{"compound": "SrPd2GaAl", "space_group": "I-4m2", "method": "GGA-PBEsol", "bulk modulus K [GPa]": 83}
{"compound": "CaCoNiSi₂", "space_group": "Imma, #74", "method": "SCAN", "remark": "doubtful: it includes the strain energy of another functional's geometry", "formation enthalpy [eV/atom]": -0.60}
{"compound": "C₄H₈N₂O₂Se", "space_group": "P1̄, #2", "system": "+3% uniaxial strain along [010]", "method": "r2SCAN+D3(BJ)", "remark": "doubtful", "average electron effective mass [m_e]": 3.80}
{"compound": "Ag₂GeO₄Pb", "space_group": "P6̄m2, #187", "system": "on the lattice of Ag2PbSnO4", "method": "GGA-PBEsol", "calculated minimum vertical band gap [eV]": 0.851}